hybrid DFT (HSE06) gives Ba2CuF6 (space group Cmce) a calculated band gap of 4.86 eV.

hybrid DFT (HSE06) gives a film with its surfaces parallel to the (100) planes of La2Ru2Ga2C (thickness t ≈ 13 Å (ordered-cell indices), In substitution at the outermost Ga sites) a calculated band gap of 0.00 eV.